DFT results

At the MS1 level, Mg8MnNi15 in R-3m, #166 (remark: doubtful) shows a spin polarisation in the vicinity of the Fermi level of -0.49 %.